- Ba5Mg19Si12 in P-62m, no. 189: r2SCAN ħω_p 0.44 eV, RMS Fermi velocity 2.48 ×10⁵ m/s, product of resistivity and mean free path 664 ×10⁻¹⁶ Ω m², ωp,min 0.32 eV, largest principal plasma frequency 0.61 eV, ρλ product along the best axis 384 ×10⁻¹⁶ Ω m²
- Pt8Ge in I4/mmm: r2SCAN ħω_p 5.57 eV, RMS Fermi velocity 4.02 ×10⁵ m/s, product of resistivity and mean free path 7.22 ×10⁻¹⁶ Ω m², ωp,min 5.46 eV, largest principal plasma frequency 5.77 eV, ρλ product along the best axis 6.70 ×10⁻¹⁶ Ω m²
- H5Na2Ni in P4/mmm, no. 123: r2SCAN ħω_p 3.74 eV, RMS Fermi velocity 8.50 ×10⁵ m/s, product of resistivity and mean free path 32.6 ×10⁻¹⁶ Ω m², ωp,min 1.94 eV, largest principal plasma frequency 5.86 eV, ρλ product along the best axis 15.6 ×10⁻¹⁶ Ω m²
- AlGaNbZn in I-4m2, no. 119: r2SCAN ħω_p 4.24 eV, RMS Fermi velocity 5.67 ×10⁵ m/s, product of resistivity and mean free path 16.0 ×10⁻¹⁶ Ω m², ωp,min 4.19 eV, largest principal plasma frequency 4.35 eV, ρλ product along the best axis 15.4 ×10⁻¹⁶ Ω m²
- La2Pt9Y in R-3m, no. 166: r2SCAN ħω_p 3.06 eV, RMS Fermi velocity 2.72 ×10⁵ m/s, product of resistivity and mean free path 16.5 ×10⁻¹⁶ Ω m², ωp,min 2.32 eV, largest principal plasma frequency 3.37 eV, ρλ product along the best axis 14.1 ×10⁻¹⁶ Ω m²
- Mg6NSi2 in Fm-3m, no. 225: r2SCAN ħω_p 3.37 eV, RMS Fermi velocity 4.41 ×10⁵ m/s, product of resistivity and mean free path 20.8 ×10⁻¹⁶ Ω m²
- MoP4 in C2/c, no. 15: r2SCAN ħω_p 0.95 eV, RMS Fermi velocity 3.16 ×10⁵ m/s, product of resistivity and mean free path 179 ×10⁻¹⁶ Ω m², ωp,min 0.84 eV, largest principal plasma frequency 1.00 eV, ρλ product along the best axis 163 ×10⁻¹⁶ Ω m²
- Al5Fe2Hf in I4/mmm, no. 139: r2SCAN ħω_p 3.54 eV, RMS Fermi velocity 3.76 ×10⁵ m/s, product of resistivity and mean free path 19.8 ×10⁻¹⁶ Ω m², ωp,min 2.50 eV, largest principal plasma frequency 3.96 eV, ρλ product along the best axis 16.6 ×10⁻¹⁶ Ω m²
- ZrTeS in P3m1: r2SCAN+rVV10 ħω_p 0.39 eV, RMS Fermi velocity 2.30 ×10⁵ m/s, product of resistivity and mean free path 883 ×10⁻¹⁶ Ω m², ωp,min 0.14 eV, largest principal plasma frequency 0.46 eV, ρλ product along the best axis 643 ×10⁻¹⁶ Ω m²
- MgZrIr2 in P4/mmm: r2SCAN ħω_p 3.39 eV, RMS Fermi velocity 6.19 ×10⁵ m/s, product of resistivity and mean free path 30.0 ×10⁻¹⁶ Ω m², ωp,min 3.07 eV, largest principal plasma frequency 3.96 eV, ρλ product along the best axis 19.5 ×10⁻¹⁶ Ω m²
- N4RaSr in C2, no. 5: r2SCAN ħω_p 1.58 eV, RMS Fermi velocity 2.40 ×10⁵ m/s, product of resistivity and mean free path 60.4 ×10⁻¹⁶ Ω m², ωp,min 0.66 eV, largest principal plasma frequency 1.92 eV, ρλ product along the best axis 34.1 ×10⁻¹⁶ Ω m²
- Sr2Pd4CuSi3 in P-4m2: r2SCAN ħω_p 4.76 eV, RMS Fermi velocity 5.79 ×10⁵ m/s, product of resistivity and mean free path 13.0 ×10⁻¹⁶ Ω m², ωp,min 3.46 eV, largest principal plasma frequency 5.29 eV, ρλ product along the best axis 10.4 ×10⁻¹⁶ Ω m²
- Ga2InMg4 in R-3m, no. 166: r2SCAN ħω_p 5.21 eV, RMS Fermi velocity 8.91 ×10⁵ m/s, product of resistivity and mean free path 17.2 ×10⁻¹⁶ Ω m², ωp,min 5.20 eV, largest principal plasma frequency 5.25 eV, ρλ product along the best axis 16.9 ×10⁻¹⁶ Ω m²
- AlB2Fe5Mn2 in P4/mbm, no. 127: r2SCAN ħω_p 1.66 eV, RMS Fermi velocity 2.50 ×10⁵ m/s, product of resistivity and mean free path 47.0 ×10⁻¹⁶ Ω m², ωp,min 1.26 eV, largest principal plasma frequency 1.82 eV, ρλ product along the best axis 41.5 ×10⁻¹⁶ Ω m²
- Au2Pd8Rh in C2/m, no. 12: r2SCAN ħω_p 4.89 eV, RMS Fermi velocity 3.79 ×10⁵ m/s, product of resistivity and mean free path 10.9 ×10⁻¹⁶ Ω m², ωp,min 4.73 eV, largest principal plasma frequency 5.02 eV, ρλ product along the best axis 9.94 ×10⁻¹⁶ Ω m²
- Hf2FeCu in Fm-3m: r2SCAN ħω_p 4.30 eV, RMS Fermi velocity 4.14 ×10⁵ m/s, product of resistivity and mean free path 11.8 ×10⁻¹⁶ Ω m², spin polarization of the current 36 %
- Se4TcV in Cm, no. 8: r2SCAN+rVV10 ħω_p 1.15 eV, RMS Fermi velocity 1.70 ×10⁵ m/s, product of resistivity and mean free path 68.7 ×10⁻¹⁶ Ω m², ωp,min 0.56 eV, largest principal plasma frequency 1.41 eV, ρλ product along the best axis 49.4 ×10⁻¹⁶ Ω m²
- Al2CoFeIr2V2 in P-4m2, no. 115: r2SCAN ħω_p 2.89 eV, RMS Fermi velocity 2.83 ×10⁵ m/s, product of resistivity and mean free path 17.6 ×10⁻¹⁶ Ω m², ωp,min 2.85 eV, largest principal plasma frequency 2.97 eV, ρλ product along the best axis 16.8 ×10⁻¹⁶ Ω m²
- FeMnSiTi in F-43m, no. 216: r2SCAN ħω_p 2.85 eV, RMS Fermi velocity 2.17 ×10⁵ m/s, product of resistivity and mean free path 14.0 ×10⁻¹⁶ Ω m², spin polarization of the current -98 %
- La2Mg3Ru2 in C2/m, no. 12: r2SCAN ħω_p 2.73 eV, RMS Fermi velocity 3.74 ×10⁵ m/s, product of resistivity and mean free path 27.4 ×10⁻¹⁶ Ω m², ωp,min 2.18 eV, largest principal plasma frequency 3.04 eV, ρλ product along the best axis 22.7 ×10⁻¹⁶ Ω m²
- Ga8Rh3Tb3 in Immm, no. 71: r2SCAN ħω_p 3.10 eV, RMS Fermi velocity 3.50 ×10⁵ m/s, product of resistivity and mean free path 20.3 ×10⁻¹⁶ Ω m², ωp,min 2.26 eV, largest principal plasma frequency 3.58 eV, ρλ product along the best axis 16.1 ×10⁻¹⁶ Ω m²
- GeNi12Sb3 in P4/mmm, no. 123: r2SCAN ħω_p 3.22 eV, RMS Fermi velocity 2.48 ×10⁵ m/s, product of resistivity and mean free path 13.2 ×10⁻¹⁶ Ω m², ωp,min 2.82 eV, largest principal plasma frequency 3.41 eV, ρλ product along the best axis 11.5 ×10⁻¹⁶ Ω m²
- FeNi2Pt8 in C2/m, no. 12: r2SCAN ħω_p 3.70 eV, RMS Fermi velocity 3.05 ×10⁵ m/s, product of resistivity and mean free path 13.4 ×10⁻¹⁶ Ω m², ωp,min 3.44 eV, largest principal plasma frequency 3.85 eV, ρλ product along the best axis 11.7 ×10⁻¹⁶ Ω m²
- O12P3TeTi in R3c, no. 161: r2SCAN ħω_p 1.77 eV, RMS Fermi velocity 4.19 ×10⁵ m/s, product of resistivity and mean free path 69.3 ×10⁻¹⁶ Ω m², ωp,min 1.74 eV, largest principal plasma frequency 1.83 eV, ρλ product along the best axis 66.2 ×10⁻¹⁶ Ω m²
- Ga12In3Sn in P4/mmm, no. 123: r2SCAN ħω_p 8.60 eV, RMS Fermi velocity 12.1 ×10⁵ m/s, product of resistivity and mean free path 8.46 ×10⁻¹⁶ Ω m², ωp,min 6.76 eV, largest principal plasma frequency 9.39 eV, ρλ product along the best axis 7.20 ×10⁻¹⁶ Ω m²
- Mg3Sb in Pm-3m, no. 221: r2SCAN ħω_p 6.71 eV, RMS Fermi velocity 10.5 ×10⁵ m/s, product of resistivity and mean free path 11.9 ×10⁻¹⁶ Ω m²
- CuFe2Rh5 in I4/mmm, no. 139: r2SCAN ħω_p 5.34 eV, RMS Fermi velocity 4.82 ×10⁵ m/s, product of resistivity and mean free path 8.98 ×10⁻¹⁶ Ω m², ωp,min 5.04 eV, largest principal plasma frequency 5.49 eV, ρλ product along the best axis 8.55 ×10⁻¹⁶ Ω m²
- Sc2SnZn in P4/mmm, no. 123: r2SCAN ħω_p 3.96 eV, RMS Fermi velocity 4.59 ×10⁵ m/s, product of resistivity and mean free path 17.0 ×10⁻¹⁶ Ω m², ωp,min 3.53 eV, largest principal plasma frequency 4.16 eV, ρλ product along the best axis 15.6 ×10⁻¹⁶ Ω m²
- Eu2F5 in C2/c, no. 15: r2SCAN ħω_p 0.19 eV, RMS Fermi velocity 0.10 ×10⁵ m/s, product of resistivity and mean free path 136 ×10⁻¹⁶ Ω m², ωp,min 0.14 eV, largest principal plasma frequency 0.22 eV, ρλ product along the best axis 109 ×10⁻¹⁶ Ω m²
- Ga5NiRu4 in P4/mmm, no. 123: r2SCAN ħω_p 5.65 eV, RMS Fermi velocity 4.57 ×10⁵ m/s, product of resistivity and mean free path 8.76 ×10⁻¹⁶ Ω m², ωp,min 4.31 eV, largest principal plasma frequency 6.21 eV, ρλ product along the best axis 6.96 ×10⁻¹⁶ Ω m²
- GaHfNi2 in P6_3/mmc, no. 194: r2SCAN ħω_p 4.54 eV, RMS Fermi velocity 4.41 ×10⁵ m/s, product of resistivity and mean free path 11.4 ×10⁻¹⁶ Ω m², ωp,min 3.35 eV, largest principal plasma frequency 5.03 eV, ρλ product along the best axis 9.62 ×10⁻¹⁶ Ω m²
- Fe2CrGa in F-43m: r2SCAN ħω_p 4.22 eV, RMS Fermi velocity 3.27 ×10⁵ m/s, product of resistivity and mean free path 11.4 ×10⁻¹⁶ Ω m², spin polarization of the current 50 %